Simulation summary

ordered Sn0.5Ge0.5S1.5Se0.5 (space group P1), bromine-for-sulfur substitution (site 1 of 3), 1 in every 18 substituted / PBEsol / substitution energy: 0.38 eV
rutile (TiO2), gallium-for-titanium substitution, +1.2% biaxial strain in the (001) plane, 1/8 doping / LDA / substitution energy: 5.77 eV
Zr3TiO8 (space group Fmm2), F substituting for O (3-fold site), 1 in 16 / r²SCAN / substitution energy: 0.33 eV
Ti3C2Si (space group P63/mmc), arsenic-for-silicon substitution, 1 in every 8 substituted / PET-OMAD-S (machine-learned potential) / substitution energy: -0.36 eV
2H-Ag, germanium on a lattice site, 1 in every 36 substituted / r2SCAN+D3(BJ) (remark: doubtful: it includes the strain energy of another functional's geometry) / substitution energy: 0.26 eV
PbSbS2Br (space group C2/m), As substituting for S (4-fold site), 1 in 12 / r2SCAN+rVV10 (remark: doubtful) / substitution energy: 1.65 eV
Sr2ZnN2 (space group I4/mmm), Bi substituting for Sr, 1 in 10 / PBEsol / substitution energy: 2.96 eV
Sc3In2N5 (space group R-3m), Cd substituting for In, 1 in 6 / SevenNet-0+D3(BJ) (machine-learned potential) / substitution energy: 0.44 eV
sulvanite-type Cu3TaS4 (space group P-43m), Co substituting for Cu, 1 in 12 / AM05 (remark: doubtful: it includes the strain energy of another functional's geometry) / substitution energy: 0.64 eV
GeSiCSn (space group P3m1), arsenic-for-tin substitution, 1 in every 9 substituted / PBEsol / substitution energy: 1.48 eV
MgZnO2 (space group R-3m), Al substituting for Zn, 1 in 7 / PBE (remark: doubtful: it includes the strain energy of another functional's geometry) / substitution energy: -1.11 eV
BCT-ZnO, fluorine-for-oxygen substitution, 1 in every 16 substituted / PBEsol / substitution energy: 0.03 eV
ordered Sn0.25Ge0.75 (space group R3m), phosphorus-for-germanium substitution (next to 1 Ge and 3 Sn), 1 in every 21 substituted / PET-OMat-S (machine-learned potential) / substitution energy: -0.18 eV
Si2CGe (space group P3m1), boron-for-carbon substitution (site 1 of 2), 1 in every 8 substituted / PET-OMAD-S (machine-learned potential) / substitution energy: -0.53 eV
BN, oxygen-for-nitrogen substitution in a sheet, 1 in every 16 substituted / r²SCAN / substitution energy: 1.99 eV
ordered Sn0.5Ge0.25Si0.25O2 (space group Imm2), antimony-for-tin substitution (site 1 of 2), 1 in every 8 substituted / r2SCAN+D3(BJ) / substitution energy: 2.46 eV